Computed values

1. missing oxygen atom in amorphous Ga-Zn oxide with an Ga-to-Zn atomic ratio of 1:2, 156-atom supercell, sample 2, E$_{F}$ at the CBM, referenced to ½O$_{2}$: HSE06 (relaxed in HSE06) (remark: a learned potential made the glass; not checked against measurements) formation energy at the most stable site (charge +2) 2.73 eV
2. interstitial H in amorphous Ga-Zn oxide (Ga:Zn = 5:1), 174-atom sample no. 7, Fermi level at the conduction band minimum, against ½H2: HSE06 (remark: a learned potential made the glass; not checked against measurements; includes a lasting rearrangement of the glass) formation energy at the most stable site (charge -1, as a hydroxyl beside two trapped electrons) 0.08 eV
3. missing oxygen atom in amorphous In-Zn oxide with an In-to-Zn atomic ratio of 1:1, 162-atom supercell, sample 5, E$_{F}$ at the CBM, referenced to ½O$_{2}$: HSE06 (remark: a learned potential made the glass; not checked against measurements; corrected for the glass's own relaxation) formation energy at the most stable site (charge +2) 1.59 eV
4. interstitial H in amorphous InGaZnO4 of low density (4.75 g/cm³), 168-atom sample no. 8, Fermi level at the conduction band minimum, against ½H2: r2SCAN (remark: a learned potential made the glass; not checked against measurements) formation energy at the most stable site (charge +1) -1.44 eV, formation energy at the most stable site (charge -1, counting only the hydride at -1) 0.35 eV